According to harmonic transition-state theory on r2SCAN+rVV10//rev-vdW-DF2, the reaction Ru(tmm)(CO)3* → Ru(CO)3* + tmm* on Ru(0001) precovered with 7.5 H per nm² (1.59 nm² cell, tmm: trimethylenemethane) (remark: the same calculation in rev-vdW-DF2 missed its lab check on clean surfaces' barriers; DFT didn't follow the whole path; may be too fast, as any rise to the separated fragments isn't counted) has a log10 of the unblocked reaction probability per gas-surface encounter at 300 °C (no blocking by the layer) of 0.0.

According to r2SCAN+rVV10, MoCl5 adsorbed on a full inhibitor layer of acetylacetone (enol) (bound by Hacac + OH* → C5H7O2* + H2O; 3.3 per nm²), less one molecule per cell, on a-HfO2 with an OH site density of 6.7 sites/nm² (1.19 nm² cell) (remark: one patch of a glass that a learned potential made) has a closest Cl···H contact, Cl of the molecule to H of the surface of 2.52 Å, a z(Mo, precursor) − z(top heavy atom, undisturbed layer) of 1.0 Å and a net Bader charge of the adsorbed molecule of -0.40 e.

At the rev-vdW-DF2//r2SCAN+rVV10 level, the reaction O-SiMe2(NMe2)* + HCOOH → O-SiMe2(O2CH)* + HNMe2 (co-reactant's ligand exchange; following O-H* + SiMe2(NMe2)2 → O-SiMe2(NMe2)* + HNMe2; the grafted Si is bonded to one O of the surface) on α-cristobalite SiO2(101) terminated by 4.9 non-geminal single silanol groups per nm² (1.63 nm² cell) (remark: not checked against measurements) shows a binding energy before reaction (negative if bound) of -0.21 eV, a ΔE_rxn from the separated reactants to the separated products of -0.38 eV, a ΔE_rxn from the separated reactants to the adsorbed products, prior to desorption of -0.62 eV and an energy of desorption of the gaseous product of 0.24 eV.

According to LAK, B2 OsSi (r2SCAN structure) has an average Fermi velocity of 12.5 ×10⁵ m/s.